Computed values

amorphous oxide of Ga and Zn in the atomic ratio 1:2, Ga atom (neighbours O at 1.82, 1.83 and 1.84 Å; H at 1.70 Å; nearest metal Zn at 3.03 Å; 1.7 Å from the defect) at an O vacancy holding one H (charge 0; as H on metal; the missing O was bonded to 2 Ga and 1 Zn; nearest metals Zn at 1.6 Å, Ga at 1.9 Å, Ga at 2.1 Å, Zn at 3.1 Å and Zn at 3.5 Å)
functional: r²SCAN
remark: not checked against measurements; a learned potential made the glass; this method's Ga and In couplings were 30 to 70% too small in two measured radicals; the isotropic part lacks core polarization; this form is never the stable one in HSE06
isotropic ⁶⁹Ga hyperfine coupling: 118 MHz
principal ⁶⁹Ga hyperfine value (smallest in size): 110 MHz
principal ⁶⁹Ga hyperfine value (middle in size): 111 MHz
principal ⁶⁹Ga hyperfine value (largest in size): 134 MHz

amorphous oxide of Ga and Zn in the atomic ratio 5:1, Ga atom (neighbours O at 1.81, 1.90, 1.91, 1.94 and 2.15 Å; nearest metal Ga at 2.94 Å; 3.14 Å from the defect) at an O vacancy holding one H (charge 0; as H on metal; the missing O was bonded to 2 Ga and 1 Zn; nearest metals Ga at 1.6 Å, Zn at 2.1 Å, Ga at 2.8 Å, Ga at 3.1 Å and Ga at 3.2 Å)
functional: r²SCAN
remark: not checked against measurements; a learned potential made the glass; this method's Ga and In couplings were 30 to 70% too small in two measured radicals; the isotropic part lacks core polarization; this form is never the stable one in HSE06
isotropic ⁶⁹Ga hyperfine coupling: 76.3 MHz
principal ⁶⁹Ga hyperfine value (smallest in size): 75.3 MHz
principal ⁶⁹Ga hyperfine value (middle in size): 75.8 MHz
principal ⁶⁹Ga hyperfine value (largest in size): 77.9 MHz

amorphous oxide of Ga and Zn in the atomic ratio 1:1, Ga atom (neighbours O at 1.84, 1.84, 1.85 and 1.95 Å; H at 1.96 Å; nearest metal Zn at 2.84 Å; 1.96 Å from the defect) at an O vacancy with one H 2.5 Å away (charge 0; as H on metal; the missing O was bonded to 1 Ga and 2 Zn; the metals nearest to the vacant site are Ga at 1.6 Å, Zn at 1.7 Å, Zn at 2.3 Å, Ga at 3.2 Å and Ga at 3.4 Å)
functional: r²SCAN
remark: not checked against measurements; a learned potential made the glass; this method's Ga and In couplings were 30 to 70% too small in two measured radicals; the isotropic part lacks core polarization; this form is never the stable one in HSE06
isotropic ⁶⁹Ga hyperfine coupling: -20.8 MHz
principal ⁶⁹Ga hyperfine value (smallest in size): -16.4 MHz
principal ⁶⁹Ga hyperfine value (middle in size): -22.6 MHz
principal ⁶⁹Ga hyperfine value (largest in size): -23.5 MHz